Nb2AlC MAX phase (11-20) surface, 7.7 Å thick by DFT (PBEsol) -> E_vac − EF 3.6 eV